Computed values

crystal  symmetry  case  theory  result
CsAuO<sub>2</sub>  Cmcm, orthorhombic  -  r2SCAN+rVV10  formation energy per atom -0.88 eV atom⁻¹
LiCo(CN<sub>2</sub>)<sub>2</sub>  P-3m1, trigonal  without spin polarization  r2SCAN  D<sub>calc</sub> 3.23 g/cm³; cohesive energy per atom 5.25 eV atom⁻¹
LiHF2  R-3m  -  AFQMC on cohesion (against r2SCAN)  ΔE<sub>coh</sub> (AFQMC − DFT) 0.03 eV atom⁻¹
CaAg<sub>2</sub>MnCl<sub>6</sub>  P2<sub>1</sub>/m, monoclinic  -  r2SCAN+U  D<sub>calc</sub> 3.54 g/cm³; E<sub>compound</sub> − E<sub>competing</sub> phases 46 meV atom⁻¹
KNbV<sub>2</sub>O<sub>8</sub>  R-3, rhombohedral  without spin polarization  r2SCAN  D<sub>calc</sub> 3.36 g/cm³; cohesive energy per atom 5.91 eV atom⁻¹
Lu<sub>5</sub>Ge<sub>3</sub>C  P6<sub>3</sub>/mcm, hexagonal  -  r2SCAN  average volume per atom 20.5 Å³ per atom
NaAg<sub>3</sub>O<sub>2</sub>  Ibam, orthorhombic  -  r2SCAN+rVV10  shear modulus G 16 GPa; E-modulus 44 GPa
InBF4  F-43m  -  HSE06  computed direct band gap 5.62 eV